r2SCAN meta-GGA gives the complex formed by Zr on the Al site and the N self-interstitial (Zr_Al–Nᵢ) in aluminum nitride (AlN) (charge -2, Cs symmetry, atom: the defect's N, with 5 Al, 1 Zr and 3 N as neighbours) an ωE (stiffest axis, all other atoms clamped) of 785 1/cm, an Einstein wavenumber along the intermediate principal axis (all other atoms fixed) of 666 1/cm and an Einstein-oscillator wavenumber ν̃_E for one atom vibrating along its axis of smallest force constant in an otherwise rigid lattice of 580 1/cm.

HSE06 on r2SCAN geometries gives cubic SrTiO3 (Pm-3m) with Sn on 6.25% of the Ti sites (1.0×10²¹ cm⁻³) (periodic array of neutral dopants, at the undoped r2SCAN lattice, no spin-orbit coupling) (remark: not checked against measurements) a calculated undoped host band gap of 3.306 eV.

harmonic transition-state theory on rev-vdW-DF2 predicts that the reaction W(C6H6)* + O* → W(cyclo[CCHCHCHCHCH])* + OH* on W(110) (remark: this method missed its lab check on barriers; an adsorbate's ring lies on the surface, and has nearly left its metal; the barrier may be far too high, as the path may not begin at the reactant's lowest pose) has a 200 °C forward rate constant per site at unit coverages, log10(k/s⁻¹) of -7.4, a 300 °C forward rate constant per site at unit coverages, log10(k/s⁻¹) of -3.7, a 400 °C forward rate constant per site at unit coverages, log10(k/s⁻¹) of -1.1 and a log10(k_rev/s⁻¹) at 300 °C, per site at unit coverages of 2.7.

DD-PBE0 on HSE06 geometries predicts that Mo on a lattice site (Mo_C) in cubic carbon (C) (No. 227) (charge -1, spin 1/2, about D2d symmetry, nucleus: C with 4 C at 1.53 to 1.55 Å, 4.38 Å from the atom with the most spin, mean of 4 alike) has an isotropic ¹³C hyperfine coupling constant of 2.70 MHz, an anisotropic ¹³C HFC A_aniso (A∥ = A_iso + 2A_aniso) of 0.25 MHz and a net unpaired spin inside the atomic Voronoi polyhedron of 0.001 electrons.

HSE06 on r2SCAN geometries predicts that a Ga atom (bonded to 4 O; 3.15 Å from the defect) at an O vacancy (charge +2; the missing O was bonded to 2 In and 1 Zn; nearest metals Zn at 2.2 Å, In at 2.6 Å, In at 2.6 Å, Zn at 2.9 Å and In at 3.1 Å) in amorphous In-Ga-Zn oxide (In:Ga:Zn = 3:1:2) (remark: such values missed their lab check; a learned potential made the glass) has a C_Q (e²qQ/h) of ⁷¹Ga of -10.5 MHz.

TASK gives C on Si's site near the interface of nitrided SiO2 on the polar faces of 4H-SiC (3.2 Å into the 4H-SiC from interface 1, the Si face, (0001), of 4H-SiC against nitrided SiO2, at a site bonded to 4 C) (remark: one site in one model; the same calculation in HSE06 missed its lab check) an effective U for charge state 0 of 1.87 eV.

ωB97M-V/SMD//B3LYP-D4 gives In–As oxidation by H₂O₂(aq) in InAs modeled as the In(OH)₂(H₂O)-AsH₂ cluster (stepwise oxidation mechanism, +1 explicit H2O, 1 M etchant) (remark: this method missed its lab check; the change with temperature is unreliable; probably too high, as this functional overestimates saddles with a long O-O bond; the metal has fewer neighbors than in many solids, so may react far more easily than its film; the metal may hold too few waters; ωB97M-V's barriers on metals are below measured ones) an effective activation Gibbs energy at 80 °C (maximum rise above the lowest preceding minimum, reactants included) of 126.0 kJ/mol and a log10 of the pseudo-first-order Eyring rate constant per bond in s⁻¹ at 80 °C and 1 mol/L etchant of -5.8.

r2SCAN meta-GGA gives an O atom (bonded to 3 In and 1 Zn; 3.30 Å from the defect) at interstitial H (charge -1; as a hydroxyl; nearest metals Zn at 2.4 Å, In at 2.7 Å, In at 3.1 Å, Ga at 3.1 Å and Ga at 3.2 Å) in amorphous InGaZnO_x (In/Ga/Zn molar ratio 4/1/1) (remark: not checked against measurements; a learned potential made the glass; it may ionize in a larger cell; metals trap two of the electrons, and in HSE06 such forms are almost never as stable as charge +1; includes a lasting rearrangement of the glass; without the cell's charged background, about 0.2 eV higher per unit of positive charge; with the core hole its sign may differ) an O 1s BE shift (initial state only) vs. mean O BE of the defect-free film of 0.50 eV and an initial-state O 1s core-level binding energy shift relative to the same atom in the defect-free structure of -0.03 eV.

TASK on r2SCAN geometries gives InSb (F-43m) with Zn on 1.56% of the In sites (2.3×10²⁰ cm⁻³) (periodic array of neutral dopants, at the undoped r2SCAN+rVV10 lattice, no spin-orbit coupling) (remark: the same calculation in HSE06 missed its lab check) a Moss–Burstein shift from rigid-band doping of the pure host to the same hole concentration of 0.271 eV, an optical effective mass m*_opt (undoped host, rigid bands, same hole concentration) of 0.352 m_e and a ħω_p (unscreened, undoped host in the RBA, equal hole density) of 0.939 eV.

DD-PBE0 on HSE06 geometries gives the complex formed by Al on the Hf site and Sc on the Hf site (Al_Hf–Sc_Hf) in HZO (HfZrO₄) (No. 7) (polar orthorhombic phase, Hf and Zr in alternate (001) planes, charge -1, spin 1/2, about C1 symmetry, nucleus: Hf with 7 O at 2.03 to 2.31 Å, 4.81 Å from the atom with the most spin) (remark: this charge is never the stable one) a net unpaired spin inside the atomic Voronoi polyhedron of 0.001 electrons.

HSE06 hybrid DFT predicts that Cu on Ti's site in anatase TiO2 (I41/amd) (net spin 3 μB at charge 0 and 2 μB at charge -1) (remark: the same atoms are lower as another defect; such values missed their lab check) has a 1D effective phonon energy ħΩ, charge 0, 0/-1 CCD of 36 meV, a Franck–Condon shift dFC in charge state -1, from the geometry of charge state 0 of 1.09 eV, a Huang–Rhys factor in charge state -1, starting from the geometry of charge state 0 of 24, a 1D effective phonon energy ħΩ, charge -1, 0/-1 CCD of 38 meV and a luminescence band width at 0 K for capture of an electron by the defect with charge 0 of 0.51 eV.

HSE06 hybrid DFT predicts that Sn on the P site (Sn_P) in gallium phosphide (GaP) (charge 0, spin 1/2, about C1 symmetry, nucleus: P with 4 Ga at 2.34 to 2.37 Å, 3.91 Å from the atom with the most spin) (remark: the isotropic part lacks core polarization) has an isotropic component of the phosphorus-31 hyperfine tensor of 43.2 MHz and a dipolar ³¹P hyperfine coupling T (A∥ = A_iso + 2T) of 22.5 MHz.